Hf2Si2W (P4/mbm)
functional: DFT-PBEsol
lowest optical-branch frequency at the BZ center (negative for an imaginary mode): 72.80 cm-1